Q: What does DFT-r2SCAN give for Mn3Co4Sb (I4/mmm) (remark: metallic, and in good metals electrons carry most of the heat)?
A: The ratio of bulk modulus to shear modulus is 1.75, the vl is 6.21 km s⁻¹, the shear wave velocity is 3.53 km s⁻¹, the mean sound speed is 3.93 km s⁻¹, the θD is 505 K and the minimum phonon thermal conductivity is 1.4 W m-1 K-1.

Q: What does DFT-r2SCAN give for Nb5VMn4 (P4/mmm) (remark: metallic, and in good metals electrons carry most of the heat)?
A: The ratio of bulk modulus to shear modulus is 2.29, the vl is 6.32 km s⁻¹, the shear wave velocity is 3.32 km s⁻¹, the mean sound speed is 3.72 km s⁻¹, the θD is 453 K and the minimum phonon thermal conductivity is 1.2 W m-1 K-1.

Q: What does DFT-r2SCAN give for CrFe7 (I4/mmm) (remark: metallic, and in good metals electrons carry most of the heat)?
A: The ratio of bulk modulus to shear modulus is 1.84, the vl is 5.80 km s⁻¹, the shear wave velocity is 3.26 km s⁻¹, the mean sound speed is 3.63 km s⁻¹, the θD is 475 K and the minimum phonon thermal conductivity is 1.3 W m-1 K-1.

Task: estimate the DFT-r2SCAN result for Sc8RuIr2 (C2/m) (remark: metallic, and in good metals electrons carry most of the heat).
Answer: ratio of bulk modulus to shear modulus 4.22, vl 4.43 km s⁻¹, shear wave velocity 1.88 km s⁻¹, mean sound speed 2.13 km s⁻¹, θD 232 K and minimum phonon thermal conductivity 0.61 W m-1 K-1